First-principles data

According to r2SCAN, the (102) face of B$_{3}$Re$_{4}$V (space group I4/mcm) has a surface energy of 2.84 J/m².